Computed values

## amorphous Al2O3 with 7.2 OH per nm², tetrakis(dimethylamido)hafnium adsorbed on a full inhibitor layer of butylphosphonic acid (bound by BuPO3H2 + OH* → PC4H10O3* + H2O; 5.4 per nm²), less one molecule per cell,, 1.11 nm² cell
transition-state theory on ωB97M-V//r2SCAN+rVV10 results
remark: not checked against measurements; one patch of a glass that a learned potential made; the reference layer relaxed to a lower form; the slab has a lower form; with estimated vibrations
Arrhenius activation energy of molecular desorption (250 °C): 0.95 eV
log10 of the rate constant of molecular desorption in s⁻¹ (150 °C): 7.8
log10 of the rate constant of molecular desorption in s⁻¹ (250 °C): 10.0
log10 of the rate constant of molecular desorption in s⁻¹ (350 °C): 11.4

## free-standing HfO2(111) (cubic P-43m parent phase, thickness of 5 cation layers), each surface carrying 1 added HF per 44 Å²
r2SCAN+rVV10 results
remark: not checked against measurements; the film left that phase as it relaxed, and what it became depends on the search
excess energy per surface area (mean of both faces, relative to the crystal and free HF at 0 K): 0.557 J/m²
energy relative to the bulk monoclinic (P21/c) phase and free HF at 0 K: 306.4 meV per cation

## TiSi2 (Fddd, no. 70), O interstitial migration, O surrounded by 3 Si and 1 Ti at the rate-determining saddle point for three-dimensional diffusion
r²SCAN results
Bader charge of O: -1.69 e
Bader volume of O: 10.1 Å³

## bare W(110), surface W atom (bonded to 10 W, and to C and Pt of the adsorbate; 0.1 Å above the adsorbate-free surface's top heavy atom) beside reacted Pt(MeCp)Me3 (split into C8H13Pt (on W) and CH3 (on W)), coverage 0.88 per nm²
r2SCAN+rVV10 results
remark: other products may be lower
shortest bond length W-W: 2.72 Å
longest bond length W-W: 3.35 Å
bond length W-C (to the adsorbate): 2.53 Å
bond length W-Pt (to the adsorbate): 2.65 Å

## hydrogenated a-SiCN containing 39 atom % H (Si36N22C28H54 supercell), reaction Si-N + H2 → Si-H + H-N of one molecule with one Si-N bond, for cleavage of one typical 1.73 Å bond between the attacked Si center with 2 N and 2 C ligands and a leaving N shared by 1 H and 2 Si at 121 and 123 degrees to that bond
r2SCAN+rVV10 results
remark: not checked against measurements; the glass is a bond-switching model
energy of the molecule beside the bond before it reacts (relative to the free gas and the empty glass): -0.05 eV

## bare Si(001) slab with the (2×1) reconstruction, band of the Ge-Si stretch of SiH2 bonded to C and Ge (one mode per cell) at the reacting site after the step SiH3CH3(g) → SiH2CH3* + H* (at neighbouring atoms of two dimers in one row (bare Si and bare Ge)), simulation cell of 2.4 nm²
rev-vdW-DF2 results
remark: the product may have lower forms
mean length of the stretching bonds: 2.389 Å

## SiO2(101) (α-cristobalite, single SiOH: 4.9 nm⁻²), C atom (in C6H6N; bonded to H and 2 C; one of 5 alike) of the adsorbed product of the step OH* + aniline → NHPh* + H2O, adsorbed at an areal density of 0.61/nm²
HSE06 ΔSCF on r2SCAN+rVV10 geometries results
remark: not checked against measurements; the product may have lower forms
core-level C 1s binding-energy shift (relative to C bonded to H and 2 C in gaseous aniline, 1.39 and 1.40 Å from its heavy neighbours): 0.05 eV

## amorphous 4:1:1 indium-gallium-zinc oxide, O atom (bonded to 2 In and 2 Ga at 1.90 to 2.27 Å), melt-quench model no. 4, without defects
r²SCAN results
remark: such values missed their lab check; a learned potential made the glass
quadrupole coupling C_Q of ¹⁷O: 4.11 MHz
field-gradient asymmetry η: 0.17

## the reaction Al(EtCp)(CH3)* → Al(CH3)* + (EtCp)* on Al/Ni-terminated NiAl(110)
r2SCAN+rVV10//rev-vdW-DF2 results
remark: this method puts whole depositions too far uphill
reaction energy (each species adsorbed separately): -0.26 eV

## the gas-phase dissociative electron attachment e⁻ + Zr(NMe2)(OH)2 → Zr(OH)2 + NMe2⁻
PBE0-D3(BJ)//ωB97X-D3(BJ) results
remark: not checked against measurements; a ground state's spin is unsure
thermochemical threshold energy at 0 K: 3.53 eV

## gaseous Sn(NH2)4, name: tetraamidotin
ωB97X-D3(BJ) results
Sn-N distance (center to ligand): 2.012 Å
smallest N-Sn-N angle: 103 degrees
largest N-Sn-N angle: 124 degrees

## tungstenite (WS2) (P6_3/mmc, no. 194), B dopant on a W site (B_W)
r2SCAN+rVV10 with HSE06 band edges results
remark: such peaks were too low in GaN; this method missed its lab check on levels
emission peak if radiative (electron capture at charge 0): 1.09 eV

## hydroxylated rutile SnO2(110), with 4.7 terminal OH and 4.7 bridging OH per nm², Hf atom (in Cl3Hf; bonded to 3 Cl, and to 2 O of the surface) of the adsorbed product of the step O-H* + HfCl4 → O-HfCl3* + HCl, coverage 0.78 per nm²
PBEsol ΔSCF on r2SCAN+rVV10 geometries results
remark: not checked against measurements; the product may have lower forms; less sure for a transition metal in a compound
core-level Hf 4f7/2 binding-energy shift (relative to Hf bonded to 4 Cl in gaseous HfCl4): -2.36 eV

## amorphous In-Ga-Zn oxide (In:Ga:Zn = 3:1:2), 36 In atoms, defect-free, quenched sample 5
r²SCAN results
remark: not checked against measurements; a learned potential made the glass
standard deviation over atoms of the initial-state In 1s shift: 0.24 eV
lowest initial-state In 1s binding-energy shift (relative to their mean): -0.66 eV
highest initial-state In 1s binding-energy shift (relative to their mean): 0.41 eV

## bare Si(100), with buckled dimers (p(2×2)) versus methylated amorphous SiO2 (a model of SiOCH), with 2.8 Si-CH3 and 1.4 OH per nm², initial uptake of Ge2H6 with no inhibitor, precursor pressure of 10 Pa
transition-state theory on r2SCAN+rVV10 (no better than guessing on published processes) results
remark: this method missed its lab check on sticking probabilities; first steps on ideal surfaces, not a film's selectivity; one patch of a glass that a learned potential made; the slab may have a lower form; this approach missed its lab check on selectivity
log10 of the uptake rate on bare Si over that on SiOCH (400 °C): 15.2
log10 of the uptake rate on bare Si over that on SiOCH (500 °C): 13.5

## single Mo adatom on Cu(100) with 0.25 ML Au substituted into the top layer
r2SCAN+rVV10 results
remark: this method missed its lab check on metal adatoms; the adatom is metastable, as it's lower once it enters or rearranges the surface; the added element's arrangement is assumed
adsorption energy from the free atom (negative if bound): -2.634 eV

## an isolated pair of neutral Rb and Te atoms, lowest electronic state found, relative to the separate atoms
scalar-relativistic r2SCAN results
remark: not checked against measurements
interaction energy (0.3 Å apart): 11242.3 eV
interaction energy (0.35 Å apart): 7703.0 eV
interaction energy (0.4 Å apart): 5336.0 eV
interaction energy (0.45 Å apart): 3786.8 eV
interaction energy (0.5 Å apart): 2783.2 eV
interaction energy (0.6 Å apart): 1616.4 eV

## rutile TiO2, (111) film clamped to the lattice of RuO2, space group C2/m, the ideal rutile cell's axes a ≤ b
r2SCAN+rVV10 results
remark: not checked against measurements
lattice constant a: 4.533 Å
lattice constant b: 4.533 Å
lattice constant c: 2.983 Å
volume per formula unit: 30.64 Å³
largest deviation of a cell angle from 90°: 1.7 degrees

## short-circuited Al(111)/ZrO2(111)/Al(111) capacitor with the film in the ferroelectric Pca2_1 phase, monodomain ferroelectric 6 cation layers thick, fcc Al strained to be commensurate with it, sharp interfaces, zero of polarization at cubic fluorite
r2SCAN+rVV10 results
remark: the same calculation in HSE06 missed its lab check
electron barrier (interface that the polarization points away from): 0.88 eV
electron barrier (interface that the polarization points toward): 0.99 eV
hole barrier (interface that the polarization points away from): 3.53 eV
hole barrier (interface that the polarization points toward): 3.41 eV

## SiC (F-43m), Si on C's site at the antiphase boundary on (110), after sliding sideways from the ideal structure, charge 0
r²SCAN results
remark: not checked against measurements; the reference site may not be converged
segregation energy (on the site nearest the fault plane, negative if bound): -2.626 eV

## low-k organosilicate glass (SiCOH) with a 1:3 CH3:Si ratio (Si30C10O55H30 supercell), one Xe atom, at the migration bottleneck of one glass model, centred 0.87 Å from the nearest atom before gas insertion, tightest contact 2.77 Å from guest Xe to host H
r2SCAN+rVV10 results
remark: not checked against measurements; the glass is a bond-switching model
barrier to permeation (highest point of the easiest path through the glass, relative to the free gas): 0.88 eV
barrier to diffusion (highest point of the easiest path through the glass, relative to the lowest site): 1.28 eV
zero-point correction to the barrier to permeation: 0.01 eV

## wet-etch step in which aqueous H2O2 breaks the Si-O bond of the SiO2 cluster model Si(OH)3-OSi(OH)3 while keeping its own O-O bond, associative alternative to the lowest reaction path identified, at 1 M etchant with 3 more explicit waters
ωB97M-V/C-PCM//B3LYP-D4 results
remark: this method missed its lab check
Gibbs energy barrier at 25 °C (largest rise from the reactants or any minimum reached first): 89.0 kJ/mol

## one Ni atom on free-standing monolayer 1H-MoS2 with one S vacancy in the upper face, at 6% biaxial tension, at the transition state for passing through
r2SCAN+rVV10 results
height above the sheet's mid-plane: -0.01 Å
Bader charge of Ni: 0.27 e
Hirshfeld moment of Ni: 0.04 μB
net spin moment: 2 μB
shortest Ni-S distance: 2.01 Å
shortest Ni-Mo distance: 2.46 Å

## TiAl3 (I4/mmm, no. 139), vacancy-mediated La diffusion, substitutional on the Al site, paired with V_Al
r²SCAN results
magnetic moment of La (at the transition state): 0.0 μB
relaxation volume (at the transition state): 17.2 Å³
shortest La-Ti distance (at the transition state): 2.72 Å
shortest La-Al distance (at the transition state): 2.85 Å